Computed values

NiZr6Cl15 [Im-3m] by r2SCAN -> net moment 0.05 μB per atom
SnZnCu2Se3S [P1, no. 1] by r2SCAN -> mean phonon frequency 155 cm-1, Debye temperature of the mean phonon frequency 298 K, widest phonon gap 45 cm-1, zero point energy 28.9 meV/atom, isochoric specific heat at 298 K 0.325 J/(g K)
SnPtS4 [P2/m, no. 10], at 300 K by r2SCAN+rVV10 -> lattice thermal conductivity within one 100 nm grain (a) 16 W/(m K), lattice thermal conductivity within one 100 nm grain (b) 20 W/(m K), lattice thermal conductivity within one 100 nm grain (c) 0.94 W/(m K)
HfPd2F8 [C2/m, no. 12] by r2SCAN and HSE06 -> static permittivity 6.6
Ba4SbAsO [I4mm, no. 107] by r2SCAN+rVV10 -> rms displacement at 298 K (O, c) 0.131 Å, rms displacement at 298 K (O, perpendicular to c) 0.102 Å
PtAgSr2O6 [P2_1/c, no. 14] by r2SCAN -> mean phonon frequency (Ag) 146 cm-1, mean phonon frequency (Sr) 132 cm-1, mean phonon frequency (Pt) 179 cm-1, mean phonon frequency (O) 358 cm-1
Ru3Ti2As2 [R3m, no. 160], at 300 K by r2SCAN -> median free path (heat carriers) 28 nm, median speed (heat carriers) 2.9 km/s, median lifetime (heat carriers) 9.2 ps
trigonal lithium niobate, 1s core orbital of lithium, reference: lithium, in space group 229 by r2SCAN -> binding energy from the valence band top 52.36 eV, binding energy shift -2.34 eV, initial state part of the shift -4.58 eV, screening part of the shift 2.24 eV
ZnCaBaSb2 [Cmc2_1, no. 36] by r2SCAN and r2SCAN+rVV10 -> highest polar longitudinal frequency 233 cm-1
MnGe2F6 [P2_1/c, no. 14] by r2SCAN+U and HSE06 -> electronic permittivity 2.46, ionic permittivity 3.60, refractive index 1.57, birefringence 0.104, reflectance below the gap 0.049, electronic polarisability 11.6 Å³ per formula unit
rhombohedral lanthanum nickel manganite, at 600 K by r2SCAN+U -> cubic forces at classical thermal displacements percent of harmonic 20, four phonon percent of heat carrying phonons scattering 31, tunnelling percent of conductivity 41
Zr3ON [R-3, no. 148] by r2SCAN -> rms displacement along one axis at 0 K (Zr) 0.033 Å, rms displacement along one axis at 0 K (O) 0.054 Å, rms displacement along one axis at 0 K (N) 0.052 Å